near-interface arsenic dangling bond (backed by two gallium atoms and one aluminum atom) in a stack of Al2O3 on arsenic-terminated GaAs(001), 1.0 Å into the GaAs from interface 2, the lower As-terminated (001) face of GaAs against Al2O3, total charge 0, reaction: among the atoms of As• + HF, a step that breaks As-H and Al-F and forms As-H and Al-F / DFT-HSE06 (remark: one path at one site in one model; a more direct path may be much lower; the dangling bond's spin starts on another atom; an end point may not be fully relaxed; more than one step, with one saddle converged; not checked against measurements) / energy of the transition state relative to the neutral passivated site alone and a free H atom -1.01 eV